formula, space group, system, theory, volume [Å3/atom]
ZrTiN2, P-6m2, +1.5% biaxial strain in the (0001) plane, r²SCAN, 11.1
Ga₃AlO₆, "Cm, no. 8", uniaxial strain ∥ [010]: +2%, PET-MAD-S 1.6 (machine-learned potential), 10.4